Computed values

Compound & Symmetry & Theory & Remark & Largest atomic moment [μB] & Magnetisation [T] & Size of the spin polarisation at Fermi level [%] & Lead of parallel spins over the best other order [meV per magnetic atom] \\
\hline
ScZrTe2 & P-6m2 & DFT (PBEsol) & the magnetic order is undecided & 0.18 & 0.05 & 27 & 2 \\